{"compound": "NiB4", "space_group": "R-3m, no. 166", "system": "-2% equibiaxial strain in (0001)", "method": "r2SCAN", "lattice constant a [Å]": 2.845, "lattice constant c [Å]": 15.15, "density [g/cm³]": 4.779, "mean distance to the nearest neighbour [Å]": 1.752, "shortest distance from B to its first shell of neighbours [Å]": 1.670, "longest distance from B to its first shell of neighbours [Å]": 2.108}
{"compound": "CuRh3", "space_group": "I4/mmm", "method": "HSE06", "density of states within about 0.2 eV of the Fermi level [states/eV per atom]": 0.683, "mean Fermi velocity [10⁵ m/s]": 5.156, "shear modulus (Hill average) [GPa]": 116.7, "Young's modulus (Hill average) [GPa]": 302.4, "elastic constant C11 [GPa]": 351.7, "elastic constant C12 [GPa]": 204.4}
{"compound": "SnSi2Ge3", "space_group": "I-4m2, no. 119", "system": "uniaxially strained by -2% along [001]", "method": "r2SCAN-L", "volume [Å³ per atom]": 23.5}
{"compound": "Au5Pt3", "space_group": "R-3m, no. 166", "method": "HISS", "volume [Å³ per atom]": 16.5}
{"compound": "LaNiGe2Sn", "space_group": "I4mm", "method": "PBEsol", "volume [Å³ per atom]": 20.0}
{"compound": "NaCa2InBr6", "space_group": "R3", "method": "HSE06", "shear modulus (Hill average) [GPa]": 7.89, "Young's modulus (Hill average) [GPa]": 21.02, "elastic constant C11 [GPa]": 31.59, "elastic constant C12 [GPa]": 17.34, "elastic constant C13 [GPa]": 15.84, "elastic constant C33 [GPa]": 27.07}
{"compound": "WAlS4", "space_group": "Cmmm", "method": "vdW-DF3-opt2", "volume [Å³ per atom]": 18.9}
{"compound": "Hg5CdS4Te2", "space_group": "P3m1, no. 156", "method": "SevenNet-0 (machine-learned potential)", "remark": "without LO-TO splitting", "highest zone-center phonon [cm⁻¹]": 256}
{"compound": "ZrLaB4", "space_group": "P6/mmm, no. 191", "method": "PBEsol", "bulk modulus [GPa]": 182}
{"compound": "SnMg2Te3", "space_group": "Immm, no. 71", "method": "r2SCAN", "shear modulus (Hill average) [GPa]": 28.06, "Young's modulus (Hill average) [GPa]": 70.38, "Poisson's ratio (Hill average)": 0.254, "longitudinal speed of sound in a polycrystal [km/s]": 3.997, "transverse speed of sound in a polycrystal [km/s]": 2.294}
{"compound": "AlN", "space_group": "P42/mnm, no. 136", "method": "DD-r2SCANH", "computed band gap [eV]": 6.15, "expt.": "AlN (wurtzite, P63mc): band gap = 6.2 eV (298 K)"}
{"compound": "Ta2W5Nb", "space_group": "I4/mmm, no. 139", "system": "in the unit cell of NbW5Mo2", "method": "r2SCAN", "mean distance to the nearest neighbour [Å]": 2.753, "mean distance from the Ta site to its 8 nearest neighbours [Å]": 2.753}